Compound; Space group; System; Theory; Remark; Result
amorphous In-Ga-Zn oxide (In:Ga:Zn = 2:1:1); -; "O atom (neighbours Ga at 1.80 Å (which has 4 O), Zn at 1.96 Å (4 O), In at 2.12 Å (6 O); 3.21 Å from the defect) at interstitial H (charge -1; as H on metal; nearest metals Zn at 1.6 Å, In at 1.8 Å, In at 3.2 Å, In at 3.4 Å and Ga at 3.5 Å)"; LAK ΔSCF on r²SCAN geometries; "not checked against measurements; a learned potential made the glass; usually not the lowest form at this charge; includes a lasting rearrangement of the glass; without the cell's charged background, about 0.2 eV higher per unit of positive charge"; O 1s binding energy relative to the average for oxygen in the defect-free film -0.33 eV
amorphous In-Ga-Zn oxide (In:Ga:Zn = 1:4:1); -; "In atom (neighbours O at 2.10, 2.18, 2.32 and 2.35 Å; H at 2.04 Å; nearest metal Ga at 2.95 Å; 1.84 Å from the defect) at an O vacancy holding one H (charge 0; as H on metal; the missing O was bonded to 1 In, 1 Ga and 1 Zn; nearest metals Ga at 1.7 Å, In at 1.8 Å, Zn at 2.1 Å, Ga at 3.5 Å and Zn at 3.6 Å)"; LAK on r²SCAN geometries; "a learned potential made the glass; it may ionize in a larger cell; this form is never the stable one in HSE06"; "l = 0 component of the spin population in the atom's PAW augmentation sphere 0.056 electrons; p-projected spin density integrated over the atomic PAW sphere 0.045 electrons; d-projected spin population within the atomic PAW sphere 0.008 electrons"
the first intermediate in the aqueous cleavage of the Zn-O bond of Zn(OH)(H2O)2-OSn(OH)3 (a cluster model of an oxide of In, Ga, Zn or Sn, such as IGZO or ITO) by HF with H3O⁺; -; "3 further explicit waters, etchant at 1 mol/L, its parts already together, a path on which the metal first binds the new group; at this point: with the bond whole and a new group other than water on the metal"; ωB97M-V/SMD//B3LYP-D4; -; "Wiberg bond index of the Zn–O bond to the leaving group 0.14; IAO partial charge of the central Zn 1.58 e; IAO atomic charge on the departing O atom -0.96 e; Zn–F Wiberg index for the newly created bond 0.13"
reaction Ti(CH3CH(CH3)O)2* + H* → Ti(CH3CH(CH3)O)* + CH3CH(CH3)OH* on N/Ti-terminated TiN(100); -; -; RPBE//rev-vdW-DF2; -; E_act vs. separately adsorbed reactants 2.09 eV
4H-SiC; P63mc; Cu on Si's site, on the hexagonal site of Si, net spin 2 μB at charge +1 and 3 μB at charge 0; DD-r²SCAN; "the spin is unsure; such values missed their lab check"; "reorganisation energy λ for q = +1, starting at the q = 0 equilibrium geometry 0.19 eV; Huang–Rhys factor on the q = +1 potential energy surface, starting from the q = 0 structure 2.6; energy of the effective phonon mode at charge +1, 1D configuration coordinate for the +1/0 transition 52 meV; reorganisation energy λ for q = 0, starting at the q = +1 equilibrium geometry 0.20 eV; Huang–Rhys factor on the q = 0 potential energy surface, starting from the q = +1 structure 2.8; energy of the effective phonon mode at charge 0, 1D configuration coordinate for the +1/0 transition 56 meV"
gas-phase silylation reaction MoO2F2 + SiH2Cl2 → MoO2(SiHCl2)F + HF; -; -; CCSD(T)//ωB97X-D3(BJ); "not checked against measurements; its basis overbinds saddles with such heavy atoms, so the barrier is probably too low"; singlet TS enthalpy relative to isolated reactants (T = 298 K) 170.6 kJ mol⁻¹
surface-hydroxylated m-HfO2(-111) (2.3 OH_t and 2.3 OH_br per nm²); -; "surface Hf atom (bonded to 6 O; 2.1 Å below the adsorbate-free surface's top heavy atom) beside the adsorbed product of the step O-H* + (O)2Hf(NMe2)2* → (O)3Hf(NMe2)* + HNMe2 (earlier: Hf(NMe2)4 binds at O-H and loses NMe2 as HNMe2, then the grafted group loses NMe2 as HNMe2 to another O-H), θ = 0.76 nm⁻²"; HSE06 ΔSCF on r²SCAN+rVV10 geometries; "its lab check passed, but had no case like this; the product may have lower forms; less sure for a transition metal in a compound"; ΔEB(Hf 4f7/2) relative to the substrate line 0.00 eV
gaseous Sn(dmap)2; -; dmap: 1-dimethylamino-2-propoxo; PBE0-D3(BJ); -; "distance from the central Sn to the ligand O atom 2.058 angstrom; distance from the central Sn to the ligand N atom 2.493 angstrom; IAO charge on the central Sn 0.79 e; q(Sn) of the central atom from Bader analysis 1.29 e"
the gas-phase dissociative electron attachment e⁻ + AgF2 → AgF + F⁻; -; -; CCSD(T)//ωB97X-D3(BJ); not checked against measurements; 0 K thermochemical threshold energy -1.43 eV
A-type La2O3; -; tin-on-lanthanum substitution (SnLa), charge +1, on the O site with 4 La at 2.37 to 2.45 Å, atom: O with 4 La at 2.30 to 2.56 Å and 3 O at 2.84 to 2.87 Å, part of the defect; r²SCAN ΔSCF; such values missed their lab check; "O 1s XPS chemical shift vs. the mean of all oxygen sites in the defect-free crystal -0.02 eV; initial-state contribution to the O 1s core-level shift relative to the average over O sites in the perfect crystal -0.20 eV; ΔEB(O 1s) due to final-state effects (vs. site-averaged O in the pristine host) 0.18 eV"
HNMe2 adsorbed on bare Cu2O(111); -; coverage 0.81 per nm², intact; r²SCAN+rVV10; -; "shortest N-Cu bond length between adsorbate and surface 1.93 angstrom; largest change in d(C–N) from the free to the adsorbed molecule 0.028 angstrom"
Si(CH3)(CHCH2)(a) → SiCH3(a) + CH2CH(a), θ-CuAl2(001), Al termination; -; -; RPBE//rev-vdW-DF2; -; transition-state energy relative to the adsorbed reactant 1.05 eV
diamond (C); -; nitrogen-oxygen pair (NC–OC), charge +1, atom: O with 3 C at 1.51 to 1.52 Å, part of the defect; HSE06 ΔSCF on r²SCAN geometries; such values missed their lab check; O 1s core-level binding energy shift relative to interstitial O in charge state 0 3.33 eV
Ru(cyclo[CCHCHCHCH])(C2H5)(CO)2 surface species on (0001)-oriented ruthenium; -; -; rev-vdW-DF2; "this method missed its lab check; a ligand is bound by another atom than usual"; formation energy w.r.t. Ru(s) + CH4(g) + H2O(g) + H2(g) 7.39 eV
gas-phase dissociative ionization e⁻ + IrCp(CO)(SMe2) → IrCp(SMe2)⁺ + CO + 2 e⁻; -; -; PBE0-D3(BJ)//ωB97X-D3(BJ); not checked against measurements; 0 K thermochemical threshold energy 8.93 eV
ZrCp(NMe2)3 adsorbed on hydroxylated wurtzite ZnO(10-10), with 3.0 terminal OH, 3.0 bridging OH and 3.0 H2O per nm²; -; undissociated, 0.75 molecules/nm²; r²SCAN+rVV10; at best metastable, as a reacted form is lower in r2SCAN+rVV10; "Q_Bader(adsorbate), net 0.08 e; vacuum energy level shift on adsorption -0.11 eV"
bare W(110) surface relative to amorphous SiO2 with 4.1 OH nm⁻²; -; "initial uptake of trimethylaluminium after the inhibitor bis(dimethylamino)dimethylsilane (100 Pa; a layer with a one-molecule gap in each cell wherever it stays), precursor pressure of 10 Pa"; transition-state theory on rev-vdW-DF2//r²SCAN+rVV10 (no better than guessing on published processes); "this method missed its lab check on sticking probabilities; first steps on ideal surfaces, not a film's selectivity; one patch of a glass that a learned potential made; the slab has a lower form; this approach missed its lab check on selectivity; uptake on SiO2 may be too high; uptake on W(110) may be too high"; "log10[uptake rate on W(110) / uptake rate on SiO2] at 150 °C 1.8; log10[uptake rate on W(110) / uptake rate on SiO2] at 250 °C 2.3"
Ni at the Rh/TiN coincidence phase boundary with (111) planes facing each other and Ti-terminated TiN; -; substituting on the most open Rh site, one solute atom per 1.00 nm², matched at 16:13 surface cells, rotated by 13.9°, TiN strained by -0.4% and -0.4%; r2SCAN meta-GGA; "not checked against measurements; an idealized interface, with no sites tried inside the TiN"; segregation energy relative to a substitutional site in bulk Rh (negative = favorable segregation) 0.09 eV
wurtzite Al0.75Sc0.25N in which Zn replaces 2.08% of the cations and O replaces 2.08% of the anions; -; stress-free, single Al35Sc12ZnN47O special quasirandom structure, lowest-barrier path found without constraints for polarization reversal in 48 formula units; HSE06 on r²SCAN+rVV10 geometries; not checked against measurements; activation barrier for ferroelectric switching 75.2 meV per formula unit
CH3C(CH)OH adsorbed on Al/Rh-terminated RhAl(110); -; -; rev-vdW-DF2; -; r(O–H) within the adsorbate 0.99 angstrom
gaseous HfCp2Cl; -; -; ωB97X-D3(BJ); -; permanent dipole moment 3.23 D
3-atom Co nanocluster on a single-layer 1T-SnS2 nanosheet; -; putative global minimum, including any reaction with the surface; rev-vdW-DF2; "the same calculation in r2SCAN+rVV10 missed its lab check; an atom lies within the surface; it reacts with the surface, and a lower structure may well be missing; its magnetic state differs between methods"; "cluster binding energy per atom vs. separated adatoms on the surface (positive = bound) 0.39 eV; formation energy per atom relative to the bulk metal 0.27 eV; cluster binding energy per atom with respect to atoms in vacuum (> 0 if bound) 4.90 eV"
dried a-SiO2 slab with a free OH coverage of 1.4 nm⁻² and strained Si exposed at the surface; -; "O atom (in CH3O; bonded to C, and to Si of the surface) of reacted SiPh(OMe)3 (split into C8H11O2Si (on O) and CH3O (on Si)), θ = 0.69 nm⁻²"; r²SCAN+rVV10; "one small patch, and a learned potential made the glass; the surface is metastable, as it has a lower form; other products may be lower"; "bonded O–C distance 1.43 angstrom; O–Si bond length to the surface 1.61 angstrom; perpendicular height above the outermost heavy atom of the adsorbate-free substrate 0.2 angstrom"
HfSiO4 in non-crystalline form; -; reaction Si-O + H2 → Si-H + H-O of one molecule with one Si-O bond, single site chosen for a low-energy product: bond length 1.6 Å, Si under attack with 4 O neighbors, departing O with 2 Si neighbors and a bond angle of 130°; PBE0-D3(BJ) on r²SCAN+rVV10 geometries; a learned potential made the glass; "computed supercell bandgap at the Γ point prior to insertion of the molecule 6.72 eV; computed zone-centre energy gap of the cell before the neighbouring molecule reacts 6.74 eV"